{"compound": "Co8Ir", "space_group": "I4/mmm", "method": "r²SCAN", "bulk modulus [GPa]": 213}
{"compound": "Li2Mg3Si2", "space_group": "R3m", "method": "LAK", "volumetric mass density [g/cm³]": 1.88, "E_compound − E_competing phases [meV atom⁻¹]": 12}